First-principles data

| Formula | Space group | Case | Theory | Remark | Result | experimental value |
|---|---|---|---|---|---|---|
| orthorhombic Ti4MgN5 | Immm, #71 | (001) facet, 7.5 Å thick | BEEF-vdW | - | computed band gap 0.00 eV | - |
| trigonal CdAl5Co6Si3 | P31m, #157 | dopants on mutually distant sites | HSE12s | - | density of states within about 0.4 eV of the Fermi level 0.382 states/eV per atom | - |
| ZnO | Pbca | (010) surface, 9.6 Å film | GGA-PBEsol | - | electron affinity 4.77 eV | ZnO (P63mc): electron affinity = 4.3 eV |
| rhombohedral AlGa8Ni6 | R-3, #148 | point defect Ge(Ga) (6-fold site), substituted fraction x = 1/16 | HSE | - | density of states within about 0.4 eV of the Fermi level 0.216 states/eV per atom | - |
| rhombohedral Ge2MnSe4 | R-3m, #166 | point defect Al(Mn), substituted fraction x = 1/4 | r2SCAN+rVV10 | - | lattice constant a 3.710 Å; lattice constant c 38.79 Å; mean distance from the doped site to its 6 nearest neighbours 2.551 Å; change in volume per atom 0.528 % | - |
| orthorhombic Mn3Cs2Se4 | Ibam, #72 | neutral point defect v(Se), supercell size: 36 atoms, reference: pure elements | r2SCAN+rVV10 | not the ground state; doubtful: it includes the strain energy of another functional's geometry | formation energy 3.97 eV | - |
| Ba2AlTe4 | P21/m | - | r2SCAN+SOC | doubtful | density of states within about 0.4 eV of the Fermi level 0.037 states/eV per atom | - |
| triclinic VTiMnSe4 | P1, #1 | point defect Ru(Ti), substituted fraction x = 1/4 | PET-OMat-S (machine-learned potential) | - | substitution energy 2.32 eV | - |
| hexagonal GaInO3 | P6_3/mmc, #194 | point defect Pd(In), substituted fraction x = 1/8 | DD-r2SCANH | doubtful | computed widest gap near the Fermi level 3.095 eV | undoped GaInO3 (β-Ga2O3 type, C2/m): band gap = 3.3 eV (approximate) |
| Hf2TiAl3 | P63/mmc | - | r2SCAN+SOC | - | density of states within about 0.4 eV of the Fermi level 0.820 states/eV per atom | - |
| tetragonal InGaCu2Co2Ti2 | P-4m2, #115 | - | PET-OMat-S (machine-learned potential) | - | volume 13.8 Å³/atom | - |
| monoclinic BiAg5Sc6 | C2/m, #12 | point defect Nb(Sc) (next to 6 Ag, 2 Bi and 6 Sc), substituted fraction x = 1/12 | GGA-PBEsol | - | substitution energy 1.67 eV | - |
| ScAlO3 | - | (010) film, about 8 Å thick (on the ordered crystal's own axes), with Ga for the outermost Sc | SOGGA | - | ionization potential 6.31 eV | - |
| rhombohedral Zn4HgS2Te3 | R3m, #160 | neutral point defect v(S) (site 2 of 2), supercell size: 40 atoms, reference: pure elements | HSE | doubtful: it includes the strain energy of another functional's geometry | formation energy 3.72 eV | - |
| orthorhombic ZnBa2Si3 | Fmmm, #69 | point defect Al(Zn), substituted fraction x = 1/4 | GGA-PBEsol | - | density of states within about 0.4 eV of the Fermi level 0.442 states/eV per atom | - |
| triclinic PtSi3As2 | P1, #1 | point defect Pd(Pt) (site 2 of 2), substituted fraction x = 1/6 | DD-r2SCANH | - | computed widest gap near the Fermi level 0.589 eV; computed gap between filled and empty levels 0.589 eV | - |